First-principles data

| Crystal | Space group | Method | Calculated maximum gap around the Fermi energy [eV] | Calculated highest occupied to lowest unoccupied eigenvalue gap [eV] |
|---|---|---|---|---|
| AlGaPAs | Pmm2 | LDA | 1.205 | 1.205 |